r2SCAN+rVV10 gives K2Sc2Sb2S in I4/mmm a L* of 65, a CIELAB a* (+ red, − green) of -2, a color parameter b* of -8 and a C* of 8. r²SCAN predicts that Ag₃GaIn₄La₂ in #115 has a L* of 78, a CIELAB a* (+ red, − green) of 1, a color parameter b* of 2 and a C* of 2. r2SCAN+rVV10 predicts that Li2Cu2HfTe4 in C2/m has a L* of 67, a CIELAB a* (+ red, − green) of 1, a color parameter b* of 10 and a C* of 10. r²SCAN gives Ag₄AlGa₃La₂ in #115 a L* of 80, a CIELAB a* (+ red, − green) of 0.00, a color parameter b* of 7 and a C* of 7.